DFT results

[DFT-PBEsol] CoPdNi [P3m1, No. 156], -1.5% biaxial strain in the (11-20) plane: cell length a = 2.569 Å, length of lattice vector c = 6.105 Å, ρ = 10.52 g/cm^3, average nearest-neighbor distance ⟨dNN⟩ = 2.443 Å, shortest Co–neighbor distance in the first coordination shell = 2.380 Å, longest Co–X distance (X = first-shell neighbor) = 2.623 Å
[DFT (r2SCAN)] Zr4S7Se [R3m]: V/N = 24.2 A^3/atom
[DFT-PBE] HoCoSi [Pnma, No. 62]: V/N = 16.4 A^3/atom
[DFT-PBE] Au5Bi [R32] (remark: doubtful): length of lattice vector c = 13.89 Å
[DFT-PBE] Rb2AgCrF6 [Fm-3m, No. 225], -3% uniaxial strain along [110], other dimensions held: maximum spin magnetic moment on a single atom = 2.816 μ_B, strain energy = 4.144 meV/atom, σ_uniaxial (tensile > 0) = -2.187 GPa
[DFT-PBEsol] GaAlBi2 [P3m1], -4.5% uniaxial strain along [0001]: calculated E_gap = 0.00 eV
[DFT-PBEsol] cementite (triiron carbide) [Pnma, No. 62]: magnetic moment per atom = 1.24 μB per atom [experimental value: saturation moment per atom = 1.2 μB (cementite, 291 K, average per Fe atom at 18 C)]
[PET-OMat-S (machine-learned potential)] Si3As4 [P63/m, No. 176]: V/N = 25.5 A^3/atom
[DFT (r2SCAN)] BaNi2As2 [C2/m, No. 12]: N(E) within ~0.2 eV of EF = 0.653 states/eV per atom
[DFT-PBEsol] ScNbO4 [P-4m2]: V/N = 10.4 A^3/atom
[DFT (LDA)] HfMoN2 [P-3m1, No. 164], +2.25% uniaxial strain along [1-100] (remark: doubtful): mean carrier speed at the Fermi energy = 3.290 10⁵ m/s
[DFT-PBE] tungsten(IV) selenide (WSe2), nanosheet, on the lattice of WS2: IP = 4.97 eV
[optB86b-vdW] Sr2HfRuO6 [I4/m, No. 87]: magnetic moment per atom = 0.20 μB per atom
[HSE06@PBE] BaPbSn2O6 [I-42m], +3% biaxial strain in the (001) plane: calculated E_gap = 1.88 eV
[PBEsol+D3] In2GaAlO6 [P-6m2]: directional harmonic mean hole mass ⟨1/mh*⟩⁻¹ = 1.671 m_e
[MACE-MPA-0 (machine-learned potential)] Ga3PSb2 [C2221]: formation energy = -0.23 eV/atom
[PBE+D3] indium monophosphide (InP) [R-3m, No. 166]: stiffness matrix element C33 = 139.1 GPa, stiffness matrix element C44 = 25.67 GPa
[DFT-PBE] In2PN [R3m], at 1 GPa: calculated E_gap = 0.00 eV
[PBE+D3] Al2NP [P3m1, No. 156]: N(E) within ~0.4 eV of EF = 0.156 states/eV per atom
[PET-OMat-S+D3(BJ) (machine-learned potential)] In3P2As [Cc]: modulus of rigidity (Hill average) = 28.66 GPa, polycrystalline Young's modulus (Hill) = 74.27 GPa
[DFT-PBEsol] TiPbCSn [P3m1, No. 156], at 4 GPa (remark: doubtful): magnetic moment per atom = 0.10 μB per atom
[SevenNet-l3i5 (machine-learned potential)] TiHfC2 [P3m1, No. 156]: V/N = 13.7 A^3/atom
[DFT-PBEsol] SrTiO2Se [Pmm2, No. 25]: directional harmonic mean hole mass ⟨1/mh*⟩⁻¹ = 0.325 m_e
[revTPSS] hafnium titanate (HfTiO4) [R-3m, No. 166]: V/N = 10.1 A^3/atom